Compound & Symmetry & System & Theory & Remark & Result \\
\hline
bare α-Al2O3(0001) & - & surface O atom (bonded to 2 Al, and to C of the adsorbate; 0.3 Å above the adsorbate-free surface's top heavy atom) beside intact adsorbed hexafluoroacetylacetone (enol), coverage 0.73 per nm² & r2SCAN ΔSCF on r2SCAN+rVV10 geometries & its lab check passed, but had no case like this; at best metastable, as a reacted form is lower; a bond of the surface opens & core-level O 1s binding energy (from the vacuum level of the adsorbate-free surface, calibrated to one measured line) 537.41 eV; core-level O 1s binding-energy shift (relative to the substrate's own line) 2.07 eV; initial-state part of the O 1s shift (relative to the substrate's own line) 1.96 eV; final-state (screening) part of the O 1s shift (relative to the substrate's own line) 0.11 eV \\
dissociative electron attachment to gas-phase NbOF yielding NbF⁻ + O & - & - & B2GP-PLYP-D3(BJ)//ωB97X-D3(BJ) & not checked against measurements; a ground state's spin is unsure & thermochemical threshold energy at 0 K 6.83 eV \\
clean (110) surface of molybdenum & - & C atom (bonded to H and 2 C; one of 2 alike) of intact adsorbed RuCp2, coverage 0.89 per nm² & PBEsol ΔSCF on r2SCAN+rVV10 geometries & its lab check passed, but had no case like this; partly dissociated, with a bond stretched by over 18% & core-level C 1s binding energy (from the Fermi level, calibrated to one measured line) 284.00 eV \\
osmium (Os) & No. 194 & isolated 3.02 nm thick (0001) slab, 14 atomic layers & r2SCAN & this method missed its lab check on elements' work functions & work function 5.36 eV \\
Mn at the (10-13)[1-210] symmetric tilt grain boundary in hcp Ru & - & substituting for Ru, 2.25 solute atoms per nm² & PBEsol + Landauer transport & the same calculation in r2SCAN missed its lab check on pure metals' clean boundaries; the functionals differ widely on the added resistance; what a magnetic solute adds depends strongly on the functional; may not be converged & specific resistance of one spin channel alone (spin up) 0.688 fΩ m²; specific resistance of one spin channel alone (spin down) 0.752 fΩ m² \\
2H-aluminum nitride & - & Ge$_{Al}$–O$_{N}$ complex, in its lowest form at each charge & HSE06 & not checked against measurements & transition level above valence band (0/-2) 5.35 eV; pressure coefficient of the transition level's height above the valence band (0/-2) 24 meV/GPa; pressure coefficient of the transition level's depth below the conduction band (0/-2) 19 meV/GPa \\
wurtzite AlN with Si on 2.08% of the cation sites and C on 2.08% of the anion sites & - & stress-free, one quasi-random Al47SiCN47 cell & r2SCAN+rVV10 & - & effective coordination number of Al 4.0; mean bond length of Al 1.891 Å; effective coordination number of Si 4.0; mean bond length of Si 1.799 Å; effective coordination number of N 4.0; mean bond length of N 1.888 Å \\
post-reaction complex for the gas-phase ligand metathesis Ga(CH$_{3}$)$_{3}$ + Al(CH$_{3}$)$_{2}$Cl → Ga(CH$_{3}$)$_{2}$Cl + Al(CH$_{3}$)$_{3}$ & - & singlet & ωB97X-D3(BJ) & - & Al-C distance (bond that the reaction forms) 2.15 Å; Al-C Mayer bond order (bond that the reaction forms) 0.57 \\
the gas-phase addition MoOCl3 + BH3 → MoH(BH2O)Cl3 & - & - & transition-state theory with Eckart tunneling on PBE0-D3(BJ)//ωB97X-D3(BJ) & not checked against measurements; part of the path wasn't followed, so the barrier may be higher; overstated, as the saddle lies below the reactants; may be far slower at low pressure & log10 of the rate constant in cm³ molecule⁻¹ s⁻¹ (100 °C, high-pressure limit) -10.5; log10 of the rate constant in cm³ molecule⁻¹ s⁻¹ (200 °C, high-pressure limit) -11.2; log10 of the rate constant in cm³ molecule⁻¹ s⁻¹ (300 °C, high-pressure limit) -11.6; log10 of the rate constant in cm³ molecule⁻¹ s⁻¹ (400 °C, high-pressure limit) -11.8 \\
gaseous Ir(C2H4)(CO)⁺ & - & singlet, cation of: carbonyl(ethylene)iridium & PBE0-D3(BJ)//ωB97X-D3(BJ) & - & electronic energy of the triplet relative to the singlet 0.50 eV \\
CCCC(C)O on Al-terminated θ-CuAl$_{2}$(001) & - & - & rev-vdW-DF2 & this method missed its lab check; the surface itself rearranges & formation energy (against CH4(g), H2O(g) and H2(g)) 7.96 eV \\
atomic F adsorbed on amorphous SiO2 with 4.1 Si-CH3 per nm² & - & coverage 0.69 per nm² & rev-vdW-DF2//r2SCAN+rVV10 & not checked against measurements; one small patch, and a learned potential made the glass; at best metastable, as a reacted form is lower in r2SCAN+rVV10 & adsorption energy (negative if bound) -1.94 eV; adsorption energy (against half a free F2 molecule) -0.76 eV \\
InGaZnO$_{4}$ quenched into the amorphous state at 270 K ps⁻¹ & - & 12 non-hydroxyl O atoms (those within 4 Å of the defect) at interstitial H (charge +1; as a hydroxyl; nearest metals In at 2.6 Å, In at 2.7 Å, In at 2.8 Å, Ga at 2.8 Å and Zn at 2.9 Å) & r2SCAN & not checked against measurements; a learned potential made the glass; includes a lasting rearrangement of the glass; without the cell's charged background, about 0.2 eV higher per unit of positive charge & mean initial-state O 1s binding-energy shift (relative to the same atoms without the defect) 0.11 eV \\
2H-tungsten diselenide & No. 194 & Al$_{i}$ defect & DD-RSH-CAM & a lower state may be missing; this method missed its lab check & transition level above valence band (+2/+1) 0.31 eV; transition level below conduction band (+2/+1) 1.20 eV \\
gas-phase dissociation SiCpCl3 → SiCpCl2 + Cl & - & - & PBE0-D3(BJ)//ωB97X-D3(BJ) & not checked against measurements & bond dissociation energy at 0 K 4.64 eV \\
a-InGaZnO (In:Ga:Zn = 3:1:1) & - & Ga atom (bonded to 4 O at 1.83 to 1.90 Å), defect-free, quenched sample 4 & LAK on r2SCAN geometries & such values missed their lab check; a learned potential made the glass; the sign means little, as η is near 1 & quadrupole coupling C_Q of ⁷¹Ga -12.9 MHz \\
CH$_{3}$NHC(a) → CH$_{3}$NC(a) + H(a) on the W(110) facet & - & - & RPBE//rev-vdW-DF2 & - & activation barrier from the adsorbed reactant 1.07 eV \\
the gas-phase reaction BiH2Et → BiH3 + C2H4 & - & - & ωB97M(2)//PBE0-D3(BJ) & not checked against measurements & reaction enthalpy at 298 K 102.6 kJ/mol \\
trinickel boride (Ni$_{3}$B) & No. 62 & r2SCAN structure, axes c < a < b & LAK & - & mean Fermi velocity 2.73 ×10⁵ m/s \\
[In(NH$_{2}$OH)(H$_{2}$O)$_{5}$]³⁺ dissolved in water & - & octahedral, singlet, ligand bound by 1 O on N, protonated at amine N; ligand, in any protonation state: hydroxylamine & ωB97M-V/SMD//B3LYP-D4 with 12 explicit outer waters & - & total intrinsic atomic orbital charge on the outer waters 0.92 e \\
vacancy-compensated La-doped Pca2₁ Hf$_{0.5}$Zr$_{0.5}$O$_{2}$, La on 6.25% of cation sites and vacancies on 1.56% of O sites & - & (111) film at -2% biaxial strain, one quasi-random Hf15Zr15La2O63 cell, single domain, axis 1 the long one and 3 along the polarization as counted from fluorite & LDA & not checked against measurements & elastic constant C44 88 GPa; elastic constant C55 85 GPa; elastic constant C66 121 GPa \\
SiHI3 adsorbed on Si-terminated tetragonal WSi2(112) & - & - & optB88-vdW//rev-vdW-DF2 & the same calculation in rev-vdW-DF2 missed its lab check; a pose with a barely broken bond is lower; some starts fell apart, so it may be short-lived & adsorption energy (negative if bound) -0.85 eV; formation energy (against HI(g), SiH4(g) and H2(g)) -2.91 eV \\
SiO$_{2}$/GaN (polar faces) & - & N atom (bonded to 3 Ga at 1.84 Å; 0.0 Å from the defect's centre; 1.0 Å into the GaN from the interface at the N face (000-1) of GaN) at an N dangling bond (backed by three Ga) (charge -1; 1.0 Å into the GaN from the interface at the N face (000-1) of GaN) in a stack & HSE06 & one small model of the interface & intrinsic-atomic-orbital (IAO) charge of N (ground state) -0.92 e \\
HfRh$_{3}$B & No. 221 & - & r2SCAN + Boltzmann transport with electron-phonon scattering & this method missed its lab check; its Fermi surface is small, so slight doping could change this greatly; it has a gap, or nearly one, in some functional, so may be no metal & phonon-limited resistivity at 295 K 75.5 μΩ cm; electron mean free path at 295 K, as ρλ over the phonon-limited resistivity 85.4 nm \\
hydroxylated rutile SnO$_{2}$(110) with 4.7 terminal OH and 4.7 μ-OH per nm² & - & reaction O-H* + HfCl4 → O-HfCl3* + HCl (first ligand exchange), 1.29 nm² cell & r2SCAN+rVV10 & a more strongly bound state lies off this path; sensitive to the slab's thickness & zero-point correction to the activation barrier (from the adsorbed state) -0.06 eV; zero-point correction to the adsorption energy before reaction 0.02 eV \\
amorphous In2O3 & - & O atom (neighbours In at 2.01 Å (which has 6 O), In at 2.08 Å (5 O), In at 2.10 Å (5 O); 2.43 Å from the defect) at interstitial H (charge -1; as H on metal; nearest metals In at 1.8 Å, In at 1.9 Å, In at 3.2 Å, In at 3.3 Å and In at 3.4 Å) & r2SCAN ΔSCF & not checked against measurements; a learned potential made the glass; usually not the lowest form at this charge; includes a lasting rearrangement of the glass; without the cell's charged background, about 0.2 eV higher per unit of positive charge & core-level O 1s binding-energy shift (relative to its element's mean in the defect-free film) -0.55 eV \\
the gas-phase ion-pair formation e⁻ + Si(vinyl)Cl2 → Si(vinyl)Cl⁺ + Cl⁻ + e⁻ & - & - & B2GP-PLYP-D3(BJ)//ωB97X-D3(BJ) & not checked against measurements & thermochemical threshold energy at 0 K 8.14 eV \\
N$_{2}$O on Si(110) whose top Si atoms each carry one H & - & coverage 0.80 per nm², intact & r2SCAN+rVV10 & at best metastable, as a reacted form is lower in r2SCAN+rVV10 & shortest nonbonded distance from adsorbate O to surface Si 3.60 Å; largest change in N-O bond length on adsorption 0.001 Å; largest change in N-N bond length on adsorption 0.000 Å \\
two-atom system of uncharged Mg and Fe in free space & - & lowest electronic state found, relative to the separate atoms & scalar-relativistic Hartree-Fock & not checked against measurements & interaction energy (0.15 Å apart) 10635.9 eV; interaction energy (0.2 Å apart) 6061.0 eV; interaction energy (0.25 Å apart) 3834.8 eV; interaction energy (0.3 Å apart) 2590.5 eV; interaction energy (0.35 Å apart) 1745.2 eV; interaction energy (0.4 Å apart) 1206.2 eV \\
rock salt GaN with Ca on 25% of the cation sites and Zr on 25% of the cation sites & - & stress-free, one quasi-random Ga24Ca12Zr12N48 cell & r2SCAN+rVV10 & this method missed its lab check & energy relative to the wurtzite phase 132.8 meV per formula unit \\
gaseous TiMe3 & - & name: trimethyltitanium & PBE0-D3(BJ)//ωB97X-D3(BJ) & not checked against measurements & vertical ionization energy 7.31 eV; adiabatic ionization energy 6.91 eV; vertical electron affinity 0.15 eV \\
gaseous SiMe2F(NHSiMe3) & - & name: fluorodimethyl(trimethylsilylamino)silane & binary-encounter-Bethe (BEB) theory on Hartree-Fock orbitals with an ωB97M-V threshold & not checked against measurements & peak total electron-impact ionization cross section 22.8 Å²; electron energy at the peak of the ionization cross section 76 eV \\